{"formula": "Mn10RhPd33I2", "sg": "Amm2, No. 38", "xc": "r2SCAN", "average volume per atom [Å³ per atom]": 15.9}
{"formula": "TiB31CN31", "sg": "R3m, No. 160", "case": "(01-12) facet", "xc": "r2SCAN", "E_surf [J/m2]": 2.44}
{"formula": "Hf4Sn2N3", "sg": "P-3m1", "xc": "r2SCAN", "mass density [g/cm3]": 11.98, "ΔE vs. competing phases [meV per atom]": 99, "E_coh per atom [eV/atom]": 6.42, "N(E_F) [per eV per atom]": 0.37}
{"formula": "Ba3V2S8", "sg": "C2/c, No. 15", "case": "(100) facet, slab: large", "xc": "the study of adsorption in HSE06 (starting from r2SCAN's structures)", "ΔE_H* (HSE06) [eV]": 0.25}
{"formula": "CsSbO2", "sg": "C2/c, No. 15", "xc": "r2SCAN", "r2SCAN starting-point direct band gap [eV]": 2.81}
{"formula": "Sc2CoIrSi2", "sg": "Pmc21", "xc": "r2SCAN", "remark": "the magnetic order is undecided", "largest site-resolved magnetic moment [μ_B]": 0.60, "magnetization [T]": 0.00, "absolute value of the spin polarization at E_F [%]": 0.00, "lowest energy among non-FM spin configurations, referenced to FM [meV per magnetic atom]": -4}
{"formula": "Na5Ta12N20", "sg": "C2/m, No. 12", "case": "(101) facet", "xc": "r2SCAN", "electron work function [eV]": 3.11}
{"formula": "Y3AlBr3", "sg": "Pm-3m, No. 221", "xc": "r2SCAN+rVV10", "average volume per atom [Å³ per atom]": 28.0}
{"formula": "AgHfF7", "sg": "P21", "xc": "HSE06", "calculated energy band gap [eV]": 2.28}
{"formula": "ilmenite-type potassium metaantimonate", "xc": "rev-vdW-DF2", "ΔH_f [eV/atom]": -1.71}
{"formula": "Ba6Mo5O20(AsO4)", "sg": "P-1, No. 2", "xc": "r2SCAN+U", "average volume per atom [Å³ per atom]": 16.7}
{"formula": "Zr7Sn15TaMoO48", "sg": "P1", "xc": "r2SCAN", "incompressibility [GPa]": 200}